Task: estimate the r2SCAN result for the Mg_Si–Ti_Si center in beta-Si₃N₄ (charge -1, C1 symmetry, local vibrational mode: the 4th highest of 4, mostly of atoms other than the defect's Mg, in a phonon gap) (remark: may lie within the host's longitudinal optical band).
Answer: share of the mode's kinetic energy (on an N 2.00 Å from the defect's Mg) 0.60, share of the mode's kinetic energy (on a nearby Si, the higher in share of 2 such) 0.10, share of the mode's kinetic energy (on a nearby Si, the lower in share of 2 such) 0.10 and share of the mode's kinetic energy (on the defect's Mg) 0.05

Q: What does DD-PBE0 on HSE06 geometries give for the Ca_Ga–Sc_Ga center in hexagonal GaN (charge +1, spin 1, about Cs symmetry, nucleus: Sc with 4 N at 2.02 to 2.08 Å, part of the defect, 4.84 Å from the atom with the most spin) (remark: not checked against measurements)?
A: The quadrupole coupling eQVzz/h of ⁴⁵Sc is 7.51 MHz.

Q: What does r²SCAN on PBEsol geometries give for bromine atoms randomly occupying tungsten lattice sites in W (tungsten) (Im-3m, #229) (concentration of 3.0 per 100 host sites)?
A: The density of states at the Fermi level is 0.39 states/(eV atom).

Task: estimate the HSE06 ΔSCF on r²SCAN geometries result for a Zn atom (with a share of the trapped electrons; neighbours O at 1.93 and 2.05 Å; nearest metal Zn at 2.37 Å; 1.65 Å from the defect) at an O vacancy with one H 3.2 Å away (charge -1; as H on metal; the missing O was bonded to 4 Zn; the metals nearest to the vacant site are Zn at 1.5 Å, Zn at 1.6 Å, Zn at 2.0 Å, Zn at 2.7 Å and Zn at 3.2 Å) in non-crystalline In-Zn oxide of metal composition In:Zn = 1:3 (remark: not checked against measurements; a learned potential made the glass; it may ionize in a larger cell; metals trap two of the electrons, and in HSE06 such forms are almost never as stable as charge +1; without the cell's charged background, about 0.2 eV higher per unit of positive charge).
Answer: core-level Zn 2p binding-energy shift (relative to its element's mean in the defect-free film) 0.23 eV

Task: estimate the HISS result for the F_O defect in amorphous InGaZnO₄ with a low mass density of 5.53 g cm⁻³ (fourfold O site in the pristine host, with Ga at 1.87 Å and In at 2.11, 2.24 and 2.42 Å) (remark: a learned potential made the glass; not checked against measurements; one site in one model; includes a lasting rearrangement of the glass).
Answer: Fermi level, counted upwards from the conduction band minimum, at which the ion takes two electrons and parts into a neutral O vacancy and a distant ion (charge +1) 0.24 eV

Q: What does r²SCAN+rVV10 give for an O dangling bond (backed by two Al) with F in place of the O near the interface of amorphous Al2O3 on monolayer WSe2 (at a depth of 1.3 Å in amorphous Al₂O₃ from interface 1) (remark: one site in one model; shallow levels aren't counted)?
A: The stable charge across the gap of monolayer WSe2 is 0.00 e.

Task: estimate the r²SCAN+rVV10 result for the band of the bend of SiH bonded to three Si (2 modes per cell) at the reacting site before the step SiH2Cl* → SiH* + HCl(g) (at two bonded surface atoms (Ge-SiH2Cl and Ge-H)) on otherwise hydrogen-covered silicon (110) face (1.3 nm² surface cell) (remark: not checked against measurements).
Answer: infrared intensity (per cell, field normal to the surface) 1.3 km/mol

Q: What does harmonic transition-state theory on rev-vdW-DF2 give for the SiHCl₃* → SiCl₃* + H* step on Si-terminated NiSi₂(111) at a PF₃ precoverage of 1.7 nm⁻² (supercell area of 1.15 nm²) (remark: this method missed its lab check on clean surfaces' barriers; may be too fast, as any rise to the separated fragments isn't counted)?
A: The log10 of the forward rate constant in s⁻¹ (200 °C) is 8.5, the log10 of the forward rate constant in s⁻¹ (300 °C) is 9.2, the log10 of the forward rate constant in s⁻¹ (400 °C) is 9.6 and the log10 of the reaction probability per collision from the gas (300 °C, if the layer doesn't block it) is -3.3.

Q: What does r²SCAN on HSE06 geometries give for the Be_C–Sn_C center in diamond (C) (charge -1, spin 1/2, about C3v symmetry, nucleus: C with 3 C at 1.50 to 1.51 Å and 1 Sn at 1.93 Å, 3.3 Å from the atom with the most spin, mean of 3 alike) (remark: in a test radical the isotropic part was over 25% off the all-electron value)?
A: The isotropic ¹³C hyperfine coupling a is 15.6 MHz and the axial ¹³C hyperfine coupling b (A∥ = a + 2b) is 2.84 MHz.

Q: What does LAK on r²SCAN geometries give for 4H-SiC (space group P6₃mc) in which Pb replaces 6.25% of the Si atoms (3.0×10²¹ cm⁻³) (neutral dopant in a periodic supercell, hexagonal site with 4 C neighbors, undoped r2SCAN lattice parameters, 3m site symmetry, without SOC) (remark: not checked against measurements; another form is close in energy, and other methods may prefer it)?
A: The number of free carriers per dopant in the host's bands is 0.00.

Task: estimate the r2SCAN result for the Nb_Mo–P_S center in 2H-MoS₂ (2H phase, at the experimental lattice parameters, q = 0) (remark: such values missed their lab check, which had only other elements).
Answer: initial-state S 2p binding-energy shift from the perfect crystal (one atom 4.0 Å from the defect's centre) -0.23 eV, initial-state S 2p binding-energy shift from the perfect crystal (mean over 2 atoms 4.1 Å from the defect's centre) -0.15 eV and initial-state Mo 3d binding-energy shift from the perfect crystal (mean over 2 atoms 4.1 Å from the defect's centre) -0.21 eV

Task: estimate the rev-vdW-DF2 result for the band of the rock of CH3 bonded to Si (the 3rd highest in wavenumber of 3 such; one mode per cell) at the reacting site before the step O-SiMe3* + ZnEt2 → O-ZnEt* + SiMe3Et (earlier: SiMe3(NMe2) binds at O-H and loses NMe2 as HNMe2) on low-cristobalite SiO₂(101) (single-silanol coverage: 4.9 nm⁻²) (1.6 nm² surface cell) (remark: not checked against measurements; less sure, as it couples to atoms that were held).
Answer: infrared intensity (per cell, field normal to the surface) 0.0 km/mol

Task: estimate the LAK on r²SCAN geometries result for an O atom (bonded to 3 In; 3.27 Å from the defect) at an O vacancy (charge 0; the missing O was bonded to 1 In and 2 Ga; nearest metals Ga at 1.7 Å, Ga at 2.0 Å, In at 2.4 Å, In at 2.9 Å and Ga at 3.7 Å) in non-crystalline In-Ga oxide of metal composition In:Ga = 2:1 (remark: such values missed their lab check; a learned potential made the glass; it may ionize in a larger cell).
Answer: quadrupole coupling C_Q of ¹⁷O 5.19 MHz

Q: What does r2SCAN give for the Ta_Hf–Oᵢ center in ordered Hf₀.₅Zr₀.₅O₂ (Pc) (ferroelectric orthorhombic phase with alternating (001) planes of Hf and Zr, q = +1, at the O site neighboring 2 Zr at 2.04–2.16 Å and 1 Hf at 2.13 Å) (remark: such values missed their lab check)?
A: The initial-state O 1s binding-energy shift from the perfect crystal (one atom 3.2 Å from the defect's centre, the lower in value of 2 sorts there) is 0.24 eV, the initial-state O 1s binding-energy shift from the perfect crystal (one atom 3.2 Å from the defect's centre, the higher in value of 2 sorts there) is 0.64 eV, the initial-state O 1s binding-energy shift from the perfect crystal (one atom 3.3 Å from the defect's centre) is 0.12 eV, the initial-state O 1s binding-energy shift from the perfect crystal (one atom 3.4 Å from the defect's centre) is 0.55 eV and the initial-state O 1s binding-energy shift from the perfect crystal (mean over 2 atoms 3.8 Å from the defect's centre) is 0.03 eV.

Task: estimate the detailed balance with unit sticking on r²SCAN+rVV10//rev-vdW-DF2 result for HCN on Rh(100) (remark: the same calculation in rev-vdW-DF2 missed its lab check on binding energies).
Answer: log10 of the desorption rate constant in s⁻¹ (200 °C) -8.9, log10 of the desorption rate constant in s⁻¹ (300 °C) -4.4 and log10 of the desorption rate constant in s⁻¹ (400 °C) -1.2

Task: estimate the rev-vdW-DF2 result for the reaction CHCCCHCO* → CHCCCHC* + O* on Ir(100) (remark: not checked against measurements).
Answer: reaction energy (each species adsorbed separately) 0.31 eV